Computed values

1. Sb_Co defect 3.8 Å beneath the Co/Si-terminated (110) surface of CoSi2: r2SCAN+rVV10 on rescaled rev-vdW-DF2 geometries (remark: the same calculation in rev-vdW-DF2 missed its lab check on pure metals) substitution energy (Sb taken from gaseous SbH3 minus 3/2 H2, Co returned to ferromagnetic solid Co) 2.52 eV
2. Zr_Co defect at a site 4.0 Å under the (0001) surface of ferromagnetically ordered Co: rev-vdW-DF2 (remark: this method missed its lab check on pure metals) substitution energy (Zr taken from solid Zr, Co returned to ferromagnetic solid Co) 0.29 eV
3. substitutional H at a site 4.6 Å below the Pt(111) surface, H sits at the side of the vacancy, whose formation is included: r2SCAN+rVV10 on rescaled rev-vdW-DF2 geometries (remark: the same calculation in rev-vdW-DF2 missed its lab check on pure metals) substitution energy (H taken from gaseous ½ H2, Pt returned to solid Pt) 0.46 eV
4. Sb in place of one Si atom 0.5 Å below the Si/Ti-terminated C54-TiSi2(131) surface, axes a < b < c: rev-vdW-DF2 (remark: this method missed its lab check on pure metals) substitution energy (Sb taken from gaseous SbH3 minus 3/2 H2, Si returned to solid Si) -1.34 eV, segregation energy (from the like site 4.6 Å deep, negative if this site is favored) -0.93 eV